DFT-r2SCAN gives the (11-20) CaCl6SbTl surface (P312, trigonal) (thickness t = 10.5 Å) an ionization energy of 6.9 eV.
DFT-HSE06 gives a Nb substitutional on Ta in TaB (tantalum monoboride) (Cmcm, orthorhombic) (7.14% Nb substitution) a density of states within about 0.4 eV of the Fermi level of 0.177 states/eV per atom.
r2SCAN-L gives KAgF3 (potassium silver trifluoride) (Pnma, orthorhombic) (remark: doubtful: it includes the strain energy of another functional's geometry) a formation energy of -2.0 eV per atom.
r2SCAN+D3(BJ)-ATM gives the (100) Ag2KO4V surface (I-42m, tetragonal) (thickness t = 11.6 Å) an ionization energy of 5.4 eV.